| formula | space group | case | functional | V/N [Å3/atom] |
|---|---|---|---|---|
| Ru4Al5Ge | Cmmm | - | PBEsol | 13.5 |
| Co2Ni2Cu3 | Imm2 | - | MACE-MPA-0 (machine-learned potential) | 11.4 |
| CuBC4N4 | P-43m | - | PBEsol | 15.5 |
| Sn5S2Se2Te | R3m | at 1 GPa | PBEsol | 25.6 |